Calculated properties

Q: What does r²SCAN give for hexagonal diamond tin [P63/mmc]?
A: The average DOS within approximately ±0.2 eV of the Fermi level is 0.030 states/eV per atom.

Task: estimate the PET-MAD-S 1.6+D3(BJ) (machine-learned potential) result for a two-dimensional structure of triclinic P2S3 (diphosphorus trisulfide) [P-1] (layer count 1).
Answer: formation energy from the elements -0.17 eV per atom

Q: What does MACE-MPA-0+D3(BJ) (machine-learned potential) give for a neutral indium antisite on the aluminum site (In(Al)) in rhombohedral GaAlIn2O6 [R3] (40 atoms per supercell, pure elements as reference)?
A: The formation energy E_f is 3.86 eV.

Q: What does GGA-PBEsol give for a D019 Mg0.25Cd0.75(0001) slab [P63/mmc] (5.0 Å thick film)?
A: The average DOS within approximately ±0.2 eV of the Fermi level is 0.328 states/eV per atom.

Q: What does GGA-PBEsol give for a hafnium atom occupying a niobium lattice site (Hf(Nb)) in trigonal MoNbCN [P3m1] (on 1 of 9 sublattice sites) (remark: doubtful: it includes the strain energy of another functional's geometry)?
A: The substitution energy is -0.25 eV.

Q: What does LDA give for Ge3SSeTe [P3m1] (remark: doubtful: it includes the strain energy of another functional's geometry)?
A: The formation energy from the elements is -0.23 eV per atom.

Q: What does GGA-PBE give for a tellurium atom occupying a sulfur lattice site (Te(S)) (site 2 of 6) in trigonal SnPb3Mg2S6 [P3m1] (on 1 of 18 sublattice sites)?
A: The lattice parameter a is 4.052 Å, the c-axis lattice parameter is 20.29 Å, the doped-site bond distance d_avg, averaged over the 6 nearest neighbours is 3.125 Å and the volume change per atom is 1.779 %.

Task: estimate the GGA-PBE result for the (110) surface of rock-salt TiN [Fm-3m] (5.9 Å film).
Answer: average DOS within approximately ±0.2 eV of the Fermi level 0.485 states/eV per atom